Task: estimate the r2SCAN+U result for Rb2NpO2Cl4 (C2/m).
Answer: modulus of the Np atomic spin moment with SO coupling 0.74 Bohr magnetons and spin contribution to the total magnetic moment with SOC 0.92 μB per formula unit

Q: What does r2SCAN+U+rVV10 shifted to the HSE06 gap give for MnH2Br4 (P-1)?
A: The static refractive index n(0) is 1.87, the ε_∞ is 3.49, the refractive index at 589 nm is 1.91, the Δn(λ → ∞) is 0.266, the birefringence Δn at 589 nm is 0.292 and the Abbe number (ν_d) is 29.

Q: What does r2SCAN+rVV10 give for RbSn2BrCl4 (I4/mcm)?
A: The hull distance is 14 meV/atom, the cohesive energy of the solid is 3.25 eV atom⁻¹, the calculated density is 3.82 g cm⁻³ and the formation energy E_f calculated with spin–orbit coupling (SOC) is -1.434 eV atom⁻¹.

Q: What does r2SCAN give for Y2TiNbSi2 (P-4m2)?
A: The Y-site V_zz is -3.31 ×10²¹ V/m², the η_Q(Y) is 0.03, the Ti-site V_zz is 1.28 ×10²¹ V/m², the η_Q(Ti) is 0.00, the magnitude of e²qQ/h at the Ti site is 7.66 MHz and the highest NQR transition frequency for Ti is 1.64 MHz.

Task: estimate the r2SCAN result for Nb2Co2Ni (Immm).
Answer: ρλ product along the least favorable axis 17.7 ×10⁻¹⁶ Ω m²

Q: What does r2SCAN+U give for CsGaVF6 (P312)?
A: The mean atoms-in-molecules (AIM) basin volume for Cs is 36.9 Å^3, the mean atoms-in-molecules (AIM) basin volume for Ga is 6.5 Å^3, the mean atoms-in-molecules (AIM) basin volume for V is 11.0 Å^3 and the mean atoms-in-molecules (AIM) basin volume for F is 15.8 Å^3.

Q: What does r2SCAN give for K3MnCrO8 (R3m)?
A: The mean atoms-in-molecules (AIM) basin volume for K is 18.6 Å^3, the mean atoms-in-molecules (AIM) basin volume for Mn is 7.0 Å^3, the mean atoms-in-molecules (AIM) basin volume for Cr is 7.1 Å^3 and the mean atoms-in-molecules (AIM) basin volume for O is 16.6 Å^3.

Task: estimate the r2SCAN result for Sc3TeSe2 (Immm).
Answer: average Bader charge of Sc 1.55 e, average Bader charge of Te -1.43 e and average Bader charge of Se -1.60 e

Task: estimate the r2SCAN+rVV10 result for K3Na2SnP3 (Cmce).
Answer: V/N 27.2 Å³/atom

Task: estimate the r2SCAN+rVV10 shifted to the HSE06 gap result for C12H14N2O2S2 (P-1).
Answer: refractive index at 589 nm for light polarized at 32° to b 1.75, 589 nm refractive index for polarization 21° off the c-axis 1.89 and n(589 nm) at 14° from the a axis 2.01

Q: What does r2SCAN+U shifted to the HSE06 gap give for K2TlUCl8 (P2/m)?
A: The refractive index (589 nm, nearly ⊥ ab plane) is 1.76, the refractive index along the b axis at 589 nm is 1.79 and the n(589 nm) at 9° from the a axis is 1.79.

Task: estimate the r2SCAN+rVV10 result for C6H16Cl4MnN2 (P21/m).
Answer: hull distance 104 meV/atom, cohesive energy of the solid 3.97 eV atom⁻¹ and calculated density 1.79 g cm⁻³

Task: estimate the r2SCAN result for Mg6PdCd2 (P-62m).
Answer: ρλ product along the least favorable axis 14.9 ×10⁻¹⁶ Ω m²

Q: What does r2SCAN give for LaNiIn3 (I4mm)?
A: The real relative permittivity (n² − k²) at 633 nm is 1.9 and the imaginary part of the dielectric function at 633 nm is 20.

Task: estimate the r2SCAN result for Co3NiPt4 (I4/mmm).
Answer: magnetisation μ_0M 0.95 T and spin polarization at the Fermi level -59 %

Q: What does r2SCAN give for FrZnGaF6 (Imma)?
A: The DOS effective mass m_d* of the conduction band is 0.44 m_0, the conduction band effective density of states N_c at 300 K is 7.4e+18 cm⁻³, the energy separation between the two lowest conduction bands is 3.63 eV, the hole effective mass m_p* is 2.2 m_0, the density-of-states mass m_d* for holes is 2.7 m_0 and the valence band effective density of states N_v at 300 K is 1.1e+20 cm⁻³.